{"formula": "GaN(10-10), with one NH2 on each top Ga and one H on each top N", "case": "reaction N-GaMe2* + H → N-GaMe* + CH4 (ligand's removal by a hydrogen atom; following N-H* + GaMe3 → N-GaMe2* + CH4; the grafted Ga is bonded to one N and one NH2 of the surface), 0.99 nm² cell", "xc": "r²SCAN+rVV10", "remark": "the saddle covers only part of the step; the saddle may be that of another motion", "Bader atomic charge Q(Ga) of the reacting atom in the transition-state structure [e]": 1.33, "Bader atomic charge Q(C) of the reacting atom in the transition-state structure [e]": -0.38, "Bader atomic charge Q(H) of the reacting atom in the transition-state structure [e]": -0.29}
{"formula": "bare GaAs film surface, (110) orientation", "case": "reaction SiMe3(NMe2) → SiMe3* + NMe2* (dissociative adsorption), 1.35 nm² supercell", "xc": "r²SCAN+rVV10", "Bader atomic charge Q(Ga) of the reacting atom in the transition-state structure [e]": 0.93, "Bader atomic charge Q(As) of the reacting atom in the transition-state structure [e]": -0.82, "Bader atomic charge Q(Si) of the reacting atom in the transition-state structure [e]": 2.68, "Bader atomic charge Q(N) of the reacting atom in the transition-state structure [e]": -1.27}